Calculated properties

Calculations on the rupture of the Si–Cl bond of the post-halogen-etch silicon model cluster Si(SiH3)3–Cl by HF(aq) (associative attack at 1 molar etchant, with 3 more water molecules included explicitly) with ωB97M-V/SMD//B3LYP-D4 (remark: this method missed its lab check; a lower path may exist) yield a gas-phase electronic component of the free-energy barrier at 25 °C of 15.0 kJ mol⁻¹, an implicit solvation contribution to the free energy barrier at 25 °C of -34.0 kJ mol⁻¹, a ZPE part of the Gibbs barrier (25 °C) of -1.0 kJ mol⁻¹ and a thermal enthalpy contribution to ΔG‡ at 25 °C of 3.4 kJ mol⁻¹. Calculations on hydrolytic Ge–O bond scission of GeH3-OH by H3O⁺ in aqueous acid (associative attack at 1 molar etchant, with 3 more water molecules included explicitly) with ωB97M-V/SMD//B3LYP-D4 (remark: this method missed its lab check) yield a gas-phase electronic component of the free-energy barrier at 25 °C of -38.0 kJ mol⁻¹, an implicit solvation contribution to the free energy barrier at 25 °C of 22.8 kJ mol⁻¹, a ZPE part of the Gibbs barrier (25 °C) of 2.9 kJ mol⁻¹, a thermal enthalpy contribution to ΔG‡ at 25 °C of -1.7 kJ mol⁻¹ and a −TΔ‡S (25 °C) of 48.2 kJ mol⁻¹. With ωB97M-V/SMD//B3LYP-D4, we obtain for aqueous F⁻-assisted H2O2 oxidation of the Si-Si bond of SiHF2-SiH3, a cluster model for silicon (3 more explicit waters, c(etchant) = 1 mol/L, etchant preassembled, oxidation in multiple steps) (remark: this method missed its lab check) a gas-phase electronic component of the free-energy barrier at 25 °C of 57.6 kJ mol⁻¹, an implicit solvation contribution to the free energy barrier at 25 °C of 15.8 kJ mol⁻¹, a ZPE part of the Gibbs barrier (25 °C) of -10.7 kJ mol⁻¹, a thermal enthalpy contribution to ΔG‡ at 25 °C of -1.9 kJ mol⁻¹ and a −TΔ‡S (25 °C) of 2.7 kJ mol⁻¹. Calculations on the aqueous oxidation of the Si-Si bond of Si(OH)3-SiH2CH3 (a cluster model of carbon-doped silicon) by HO2⁻ (stepwise oxidation mechanism, 3 additional explicit waters, etchant concentration 1 mol/L) with ωB97M-V/SMD//B3LYP-D4 (remark: this method missed its lab check) yield a gas-phase electronic component of the free-energy barrier at 25 °C of 37.9 kJ mol⁻¹, an implicit solvation contribution to the free energy barrier at 25 °C of 1.7 kJ mol⁻¹, a ZPE part of the Gibbs barrier (25 °C) of -2.4 kJ mol⁻¹, a thermal enthalpy contribution to ΔG‡ at 25 °C of -1.5 kJ mol⁻¹ and a −TΔ‡S (25 °C) of 4.8 kJ mol⁻¹. Calculations on the wet-etch step in which HF and H3O⁺ in water jointly break the Si-Ge bond of the SiGe cluster model Si(GeH3)3-GeH3 (direct mechanism with no adduct intermediate, 3 additional explicit waters, preformed etchant complex at 1 mol/L) with ωB97M-V/SMD//B3LYP-D4 (remark: this method missed its lab check; ωB97M-V's barriers for Ge and SiGe are far above those from measured etch rates) yield a gas-phase electronic component of the free-energy barrier at 25 °C of 183.1 kJ mol⁻¹, an implicit solvation contribution to the free energy barrier at 25 °C of -100.4 kJ mol⁻¹, a ZPE part of the Gibbs barrier (25 °C) of 7.0 kJ mol⁻¹, a thermal enthalpy contribution to ΔG‡ at 25 °C of 1.2 kJ mol⁻¹ and a −TΔ‡S (25 °C) of 52.5 kJ mol⁻¹. With ωB97M-V/SMD//B3LYP-D4, we obtain for Sc-N bond breaking by HF(aq) in ScN modeled as a Sc(OH)F(H2O)-NHSc(OH)2(H2O) cluster (microsolvated by 3 extra waters, 1 mol/L etchant, metal binds the entering ligand first) (remark: this method missed its lab check; the metal has fewer neighbors than in many solids, so may react far more easily than its film; the metal may hold too few waters; ωB97M-V's barriers on metals are below measured ones; forms with a further bridge, which can be much lower, were left out) a gas-phase electronic component of the free-energy barrier at 25 °C of 88.2 kJ mol⁻¹, an implicit solvation contribution to the free energy barrier at 25 °C of -37.8 kJ mol⁻¹, a ZPE part of the Gibbs barrier (25 °C) of -6.9 kJ mol⁻¹, a thermal enthalpy contribution to ΔG‡ at 25 °C of 0.7 kJ mol⁻¹ and a −TΔ‡S (25 °C) of -2.2 kJ mol⁻¹. With ωB97M-V/SMD//B3LYP-D4, we obtain for HF2⁻-induced Si–C bond scission in Si(OH)3–CH3 (low-k OSG cluster model) in aqueous solution (no explicit water beyond the model, etchant concentration 1 mol·L⁻¹, associative mechanism) (remark: this method missed its lab check; B3LYP-D4 and ωB97M-V disagree, so the saddle may be misplaced; with so few waters the barrier may be far off) a gas-phase electronic component of the free-energy barrier at 25 °C of 143.5 kJ mol⁻¹, an implicit solvation contribution to the free energy barrier at 25 °C of -8.7 kJ mol⁻¹, a ZPE part of the Gibbs barrier (25 °C) of -0.6 kJ mol⁻¹, a thermal enthalpy contribution to ΔG‡ at 25 °C of -2.9 kJ mol⁻¹ and a −TΔ‡S (25 °C) of 10.1 kJ mol⁻¹. Calculations on the aqueous cleavage of the Si-O bond of Si(OSiH3)2(OH)-OH (a cluster model of SiO2) by F⁻ with NH4⁺ (3 further explicit waters, etchant at 1 mol/L, its parts already together, associative path) with ωB97M-V/SMD//B3LYP-D4 (remark: this method missed its lab check) yield a gas-phase electronic component of the free-energy barrier at 25 °C of -36.0 kJ mol⁻¹, an implicit solvation contribution to the free energy barrier at 25 °C of 37.1 kJ mol⁻¹, a ZPE part of the Gibbs barrier (25 °C) of -0.8 kJ mol⁻¹, a thermal enthalpy contribution to ΔG‡ at 25 °C of -4.3 kJ mol⁻¹ and a −TΔ‡S (25 °C) of 65.0 kJ mol⁻¹. Calculations on aqueous-phase acidic Si–F hydrolysis with H3O⁺ in a Si(SiH3)3–F cluster representing silicon after halogen etching (associative attack at 1 molar etchant, with 4 more water molecules included explicitly) with ωB97M-V/SMD//B3LYP-D4 (remark: this method missed its lab check; rough, as its top isn't a saddle; probably too high, as the hydronium must stay beside the bond) yield a gas-phase electronic component of the free-energy barrier at 25 °C of 71.0 kJ mol⁻¹, an implicit solvation contribution to the free energy barrier at 25 °C of -51.6 kJ mol⁻¹, a ZPE part of the Gibbs barrier (25 °C) of 1.6 kJ mol⁻¹, a thermal enthalpy contribution to ΔG‡ at 25 °C of 4.5 kJ mol⁻¹ and a −TΔ‡S (25 °C) of 43.9 kJ mol⁻¹. Calculations on Si–Si bond scission by HF2⁻ in water for the silicon model cluster SiH(SiH3)2–SiH3 (1 further explicit water, etchant at 1 mol/L, associative path) with ωB97M-V/SMD//B3LYP-D4 (remark: this method missed its lab check; rough, as its top isn't a saddle; with so few waters the barrier may be far off) yield a gas-phase electronic component of the free-energy barrier at 25 °C of -7.1 kJ mol⁻¹, an implicit solvation contribution to the free energy barrier at 25 °C of 75.5 kJ mol⁻¹, a ZPE part of the Gibbs barrier (25 °C) of 0.5 kJ mol⁻¹, a thermal enthalpy contribution to ΔG‡ at 25 °C of 1.9 kJ mol⁻¹ and a −TΔ‡S (25 °C) of 44.7 kJ mol⁻¹. Calculations on the aqueous-phase silicon–carbon bond oxidation of Si(OSiH3)2(OH)-CH3 (a model cluster for a low-dielectric-constant organosilicate) with H2SO5 as the oxidant (3 more explicit waters, c(etchant) = 1 mol/L, etchant preassembled, oxidation in multiple steps) with ωB97M-V/SMD//B3LYP-D4 (remark: this method missed its lab check; B3LYP-D4 and ωB97M-V disagree, so the saddle may be misplaced; probably too high, as this functional overestimates saddles with a long O-O bond) yield a gas-phase electronic component of the free-energy barrier at 25 °C of 52.7 kJ mol⁻¹, an implicit solvation contribution to the free energy barrier at 25 °C of 52.4 kJ mol⁻¹, a ZPE part of the Gibbs barrier (25 °C) of 6.6 kJ mol⁻¹, a thermal enthalpy contribution to ΔG‡ at 25 °C of -3.2 kJ mol⁻¹ and a −TΔ‡S (25 °C) of 65.0 kJ mol⁻¹. Calculations on the aqueous cleavage of the Si-Si bond of SiH2(SiH3)-SiH3 (a cluster model of silicon) by HF (6 further explicit waters, etchant at 1 mol/L, associative path) with ωB97M-V/SMD//B3LYP-D4 (remark: this method missed its lab check) yield a gas-phase electronic component of the free-energy barrier at 25 °C of 75.0 kJ mol⁻¹, an implicit solvation contribution to the free energy barrier at 25 °C of -17.2 kJ mol⁻¹, a ZPE part of the Gibbs barrier (25 °C) of -2.9 kJ mol⁻¹, a thermal enthalpy contribution to ΔG‡ at 25 °C of 2.9 kJ mol⁻¹ and a −TΔ‡S (25 °C) of 46.4 kJ mol⁻¹. With ωB97M-V/SMD//B3LYP-D4, we obtain for oxidation of the Si-Si bond of cluster-model silicon, SiH3-SiH3, by Cl2 in water (microsolvated by 3 additional waters, 1 mol/L etchant, concerted oxidation) (remark: this method missed its lab check) a gas-phase electronic component of the free-energy barrier at 25 °C of 38.8 kJ mol⁻¹, an implicit solvation contribution to the free energy barrier at 25 °C of 10.1 kJ mol⁻¹, a ZPE part of the Gibbs barrier (25 °C) of 4.9 kJ mol⁻¹, a thermal enthalpy contribution to ΔG‡ at 25 °C of 1.8 kJ mol⁻¹ and a −TΔ‡S (25 °C) of 43.3 kJ mol⁻¹. With ωB97M-V/SMD//B3LYP-D4, we obtain for the aqueous cleavage of the Ti-N bond of TiF3-NHTi(OH)3 (a cluster model of the oxidised surface of a nitride of Ti) by HF (3 further explicit waters, etchant at 1 mol/L, a path on which the metal first binds the new group) (remark: this method missed its lab check; the metal has fewer neighbors than in many solids, so may react far more easily than its film; the metal may hold too few waters; ωB97M-V's barriers on metals are below measured ones; forms with a further bridge, which can be much lower, were left out) a gas-phase electronic component of the free-energy barrier at 25 °C of 49.0 kJ mol⁻¹, an implicit solvation contribution to the free energy barrier at 25 °C of -2.9 kJ mol⁻¹, a ZPE part of the Gibbs barrier (25 °C) of -9.0 kJ mol⁻¹, a thermal enthalpy contribution to ΔG‡ at 25 °C of 1.8 kJ mol⁻¹ and a −TΔ‡S (25 °C) of -4.2 kJ mol⁻¹. With ωB97M-V/SMD//B3LYP-D4, we obtain for the aqueous cleavage of the Si-Ge bond of Si(OH)3-Ge(GeH3)3 (a cluster model of SiGe) by HF2⁻ (3 further explicit waters, etchant at 1 mol/L, associative path) (remark: this method missed its lab check; ωB97M-V's barriers for Ge and SiGe are far above those from measured etch rates) a gas-phase electronic component of the free-energy barrier at 25 °C of -110.6 kJ mol⁻¹, an implicit solvation contribution to the free energy barrier at 25 °C of 87.5 kJ mol⁻¹, a ZPE part of the Gibbs barrier (25 °C) of 15.1 kJ mol⁻¹, a thermal enthalpy contribution to ΔG‡ at 25 °C of -2.6 kJ mol⁻¹ and a −TΔ‡S (25 °C) of 61.3 kJ mol⁻¹. Calculations on the wet-etch step in which HF and H3O⁺ in water jointly break the Si-N bond of the SiCN cluster model SiF3-NHCH3 (reactants plus 3 explicit H2O, preformed etchant complex conc. 1 M, associative mechanism) with ωB97M-V/SMD//B3LYP-D4 (remark: this method missed its lab check; ωB97M-V's Si-N barriers are far below those from measured etch rates) yield a gas-phase electronic component of the free-energy barrier at 25 °C of 112.4 kJ mol⁻¹, an implicit solvation contribution to the free energy barrier at 25 °C of -33.3 kJ mol⁻¹, a ZPE part of the Gibbs barrier (25 °C) of -3.5 kJ mol⁻¹, a thermal enthalpy contribution to ΔG‡ at 25 °C of 1.3 kJ mol⁻¹ and a −TΔ‡S (25 °C) of -4.2 kJ mol⁻¹. Calculations on the oxidation of the Si–Si bond in the silicon cluster model Si(SiH3)(OH)2-SiH3 by ClO⁻ in aqueous solution (microsolvated by 3 additional waters, 1 mol/L etchant, concerted oxidation) with ωB97M-V/SMD//B3LYP-D4 (remark: this method missed its lab check; only the oxidant's O transfer was searched, and its Cl transfer may be much faster) yield a gas-phase electronic component of the free-energy barrier at 25 °C of -85.0 kJ mol⁻¹, an implicit solvation contribution to the free energy barrier at 25 °C of 53.1 kJ mol⁻¹, a ZPE part of the Gibbs barrier (25 °C) of 12.9 kJ mol⁻¹, a thermal enthalpy contribution to ΔG‡ at 25 °C of -2.8 kJ mol⁻¹ and a −TΔ‡S (25 °C) of 61.4 kJ mol⁻¹. Calculations on the aqueous oxidation of the Si-H bond of SiH(CH3)2-H (a cluster model of hydrogen-rich SiC or SiCO) by H2O2 (3 further explicit waters, etchant at 1 mol/L, one-step oxidation) with ωB97M-V/SMD//B3LYP-D4 (remark: this method missed its lab check) yield a gas-phase electronic component of the free-energy barrier at 25 °C of 78.5 kJ mol⁻¹, an implicit solvation contribution to the free energy barrier at 25 °C of 25.2 kJ mol⁻¹, a ZPE part of the Gibbs barrier (25 °C) of -2.1 kJ mol⁻¹, a thermal enthalpy contribution to ΔG‡ at 25 °C of 0.7 kJ mol⁻¹ and a −TΔ‡S (25 °C) of 45.6 kJ mol⁻¹. Calculations on the wet-etch step in which HF and H3O⁺ in water jointly break the Hf-O bond of the HfO2 cluster model HfF3-OHf(OH)3 (extra explicit H2O: 3, etchant: 1 mol/L, preassociated, pathway: metal binds incoming ligand first) with ωB97M-V/SMD//B3LYP-D4 (remark: this method missed its lab check; the metal has fewer neighbors than in many solids, so may react far more easily than its film; the metal may hold too few waters; ωB97M-V's barriers on metals are below measured ones; forms with a further bridge, which can be much lower, were left out) yield a gas-phase electronic component of the free-energy barrier at 25 °C of 103.8 kJ mol⁻¹, an implicit solvation contribution to the free energy barrier at 25 °C of -56.3 kJ mol⁻¹, a ZPE part of the Gibbs barrier (25 °C) of -2.7 kJ mol⁻¹, a thermal enthalpy contribution to ΔG‡ at 25 °C of 0.3 kJ mol⁻¹ and a −TΔ‡S (25 °C) of -0.8 kJ mol⁻¹. Calculations on the aqueous cleavage of the Si-As bond of SiH2(OH)-AsH2 (a cluster model of arsenic-doped silicon) by OH⁻ with N(CH3)4⁺ (3 further explicit waters, etchant at 1 mol/L, its parts already together, associative path) with ωB97M-V/SMD//B3LYP-D4 (remark: this method missed its lab check) yield a gas-phase electronic component of the free-energy barrier at 25 °C of 11.9 kJ mol⁻¹, an implicit solvation contribution to the free energy barrier at 25 °C of 41.8 kJ mol⁻¹, a ZPE part of the Gibbs barrier (25 °C) of -5.2 kJ mol⁻¹, a thermal enthalpy contribution to ΔG‡ at 25 °C of -6.3 kJ mol⁻¹ and a −TΔ‡S (25 °C) of 17.6 kJ mol⁻¹. Calculations on the HF2⁻ etching of the Si-H bond of the SiH(CH3)2-H cluster (model for H-rich SiC or SiCO) in water (adduct-free direct pathway, 1 M etchant, 3 added explicit waters) with ωB97M-V/SMD//B3LYP-D4 (remark: this method missed its lab check) yield a gas-phase electronic component of the free-energy barrier at 25 °C of 51.4 kJ mol⁻¹, an implicit solvation contribution to the free energy barrier at 25 °C of 8.7 kJ mol⁻¹, a ZPE part of the Gibbs barrier (25 °C) of -7.8 kJ mol⁻¹, a thermal enthalpy contribution to ΔG‡ at 25 °C of 11.0 kJ mol⁻¹ and a −TΔ‡S (25 °C) of 20.4 kJ mol⁻¹. Calculations on aqueous-phase Si–O bond scission in the SiO2 cluster model Si(OH)F2-OSi(OH)3 by HF in the presence of H3PO4 (reactants plus 3 explicit H2O, preformed etchant complex conc. 1 M, associative mechanism) with ωB97M-V/SMD//B3LYP-D4 (remark: this method missed its lab check) yield a gas-phase electronic component of the free-energy barrier at 25 °C of -80.5 kJ mol⁻¹, an implicit solvation contribution to the free energy barrier at 25 °C of 37.4 kJ mol⁻¹, a ZPE part of the Gibbs barrier (25 °C) of 16.9 kJ mol⁻¹, a thermal enthalpy contribution to ΔG‡ at 25 °C of -5.5 kJ mol⁻¹ and a −TΔ‡S (25 °C) of 69.1 kJ mol⁻¹. With ωB97M-V/SMD//B3LYP-D4, we obtain for the reaction of Si(NH2)(OH)2-NHSiH3 (Si3N4 cluster model) with two HF in water to break the Si–N bond (reactants plus 3 explicit H2O, preformed etchant complex conc. 1 M, associative mechanism) (remark: this method missed its lab check; probably overstates the barrier, as another protonated group would leave first; ωB97M-V's Si-N barriers are far below those from measured etch rates) a gas-phase electronic component of the free-energy barrier at 25 °C of 67.7 kJ mol⁻¹, an implicit solvation contribution to the free energy barrier at 25 °C of -37.9 kJ mol⁻¹, a ZPE part of the Gibbs barrier (25 °C) of -5.7 kJ mol⁻¹, a thermal enthalpy contribution to ΔG‡ at 25 °C of -4.2 kJ mol⁻¹ and a −TΔ‡S (25 °C) of 9.8 kJ mol⁻¹. Calculations on the reaction in which H2O2 in water oxidizes the silicon–germanium bond of the SiGe model cluster Si(GeH3)(OH)2-GeH3 (stepwise oxidation mechanism, 6 additional explicit waters, etchant concentration 1 mol/L) with ωB97M-V/SMD//B3LYP-D4 (remark: this method missed its lab check; ωB97M-V's barriers for Ge and SiGe are far above those from measured etch rates) yield a gas-phase electronic component of the free-energy barrier at 25 °C of 18.0 kJ mol⁻¹, an implicit solvation contribution to the free energy barrier at 25 °C of 2.6 kJ mol⁻¹, a ZPE part of the Gibbs barrier (25 °C) of 1.6 kJ mol⁻¹, a thermal enthalpy contribution to ΔG‡ at 25 °C of -2.9 kJ mol⁻¹ and a −TΔ‡S (25 °C) of 62.3 kJ mol⁻¹.